crystal  symmetry  system  functional  remark  result
C  Fd-3m, cubic  substitutional W (W_{C}), charge -1, spin 1/2, about D2d symmetry, nucleus: C with 4 C at 1.54 to 1.56 Å, 2.96 Å from the atom with the most spin, mean of 4 alike  r2SCAN on HSE06 geometries  in a test radical the isotropic part was over 25% off the all-electron value  A_iso(¹³C) 3.19 MHz; anisotropic ¹³C HFC A_aniso (A∥ = A_iso + 2A_aniso) 0.73 MHz
4H-SiC  P63mc, hexagonal  F interstitial next to Ti substituting for Si (F_{i}–Ti_{Si}), 4H polytype, charge 0, spin 1/2, on the quasi-cubic site of Si, about Cs symmetry, nucleus: C with 4 Si at 1.86 to 1.89 Å, 3.89 Å from the atom with the most spin, mean of 2 alike  DD-PBE0 on HSE06 geometries  this charge is never the stable one  A_iso(¹³C) 13.4 MHz; anisotropic ¹³C HFC A_aniso (A∥ = A_iso + 2A_aniso) 0.96 MHz; atomic spin population (Voronoi partitioning) 0.010 electrons
HfZrO4  Pc, monoclinic  Mg substituting for Hf next to C substituting for O (Mg_{Hf}–C_{O}), polar orthorhombic phase, Hf and Zr in alternate (001) planes, charge -1, spin 1/2, on the O site with 2 Hf and 1 Zr at a mean 2.11 Å, about C1 symmetry, nucleus: C with 1 O at 1.40 Å, 1 Hf at 2.21 Å, 2 Zr at 2.31 to 2.54 Å and 1 Mg at 2.33 Å, part of the defect and with the most spin  HSE06 hybrid DFT  -  A_iso(¹³C) 48.9 MHz; anisotropic ¹³C HFC A_aniso (A∥ = A_iso + 2A_aniso) 58.3 MHz; atomic spin population (Voronoi partitioning) 0.614 electrons; atomic s spin population ρ_s (PAW sphere) 0.018 electrons; spin-up minus spin-down p occupation in the atom's PAW sphere 0.314 electrons
alpha-quartz SiO2  -  Li interstitial next to C substituting for Si (Li_{i}–C_{Si}), charge 0, spin 1/2, about C1 symmetry, nucleus: C with 3 O at 1.32 to 1.40 Å, part of the defect and with the most spin  HSE06 hybrid DFT  -  A_iso(¹³C) 471 MHz; anisotropic ¹³C HFC A_aniso (A∥ = A_iso + 2A_aniso) 72.3 MHz; atomic spin population (Voronoi partitioning) 0.673 electrons; atomic s spin population ρ_s (PAW sphere) 0.073 electrons; spin-up minus spin-down p occupation in the atom's PAW sphere 0.350 electrons
wurtzite AlN  -  Sc substituting for Al next to C substituting for N (Sc_{Al}–C_{N}), charge 0, spin 1/2, about C3v symmetry, nucleus: C with 3 Al at 1.94 to 1.95 Å and 1 Sc at 2.12 Å, part of the defect and with the most spin  HSE06 hybrid DFT  -  A_iso(¹³C) 37.5 MHz; anisotropic ¹³C HFC A_aniso (A∥ = A_iso + 2A_aniso) 61.3 MHz; atomic spin population (Voronoi partitioning) 0.680 electrons; atomic s spin population ρ_s (PAW sphere) 0.017 electrons; spin-up minus spin-down p occupation in the atom's PAW sphere 0.345 electrons
corundum (Al2O3)  -  Ga substituting for Al next to C substituting for O (Ga_{Al}–C_{O}), charge -1, spin 1/2, about C1 symmetry, nucleus: C with 1 Ga at 1.86 Å and 3 Al at 1.89 to 1.98 Å, part of the defect and with the most spin  DD-PBE0 on HSE06 geometries  -  A_iso(¹³C) 39.6 MHz; anisotropic ¹³C HFC A_aniso (A∥ = A_iso + 2A_aniso) 65.9 MHz; atomic spin population (Voronoi partitioning) 0.741 electrons
monoclinic ZrO2  P21/c  C on O's site next to C on O's site, charge -1, spin 1/2, on the O site with 4 Zr at a mean 2.21 Å and the O site with 3 Zr at a mean 2.09 Å, about C1 symmetry, nucleus: C with 1 C at 1.44 Å and 3 Zr at 2.17 to 2.26 Å, part of the defect and with the most spin  HSE06 hybrid DFT  this charge is never the stable one  A_iso(¹³C) 19.4 MHz; anisotropic ¹³C HFC A_aniso (A∥ = A_iso + 2A_aniso) 28.6 MHz; atomic spin population (Voronoi partitioning) 0.361 electrons; atomic s spin population ρ_s (PAW sphere) 0.008 electrons; spin-up minus spin-down p occupation in the atom's PAW sphere 0.154 electrons
beta-Ga2O3  C2/m, monoclinic  Mg substituting for Ga next to C substituting for O (Mg_{Ga}–C_{O}), charge +2, spin 1/2, on the O site with 3 Ga at a mean 1.91 Å and the Ga site with 6 O at a mean 2.00 Å, about C1 symmetry, nucleus: C with 2 O at 1.37 to 1.40 Å and 1 Ga at 2.01 Å, part of the defect and with the most spin  r2SCAN on HSE06 geometries  in a test radical the isotropic part was over 25% off the all-electron value  A_iso(¹³C) 191 MHz; anisotropic ¹³C HFC A_aniso (A∥ = A_iso + 2A_aniso) 73.2 MHz
monoclinic HfO2  -  Ca substituting for Hf next to C substituting for O (Ca_{Hf}–C_{O}), charge -1, spin 1/2, on the O site with 3 Hf at a mean 2.08 Å, about C1 symmetry, nucleus: C with 1 O at 1.47 Å and 2 Hf at 2.14 to 2.22 Å, part of the defect and with the most spin  PBEsol on HSE06 geometries  -  A_iso(¹³C) 62.2 MHz; anisotropic ¹³C HFC A_aniso (A∥ = A_iso + 2A_aniso) 57.9 MHz; atomic spin population (Voronoi partitioning) 0.655 electrons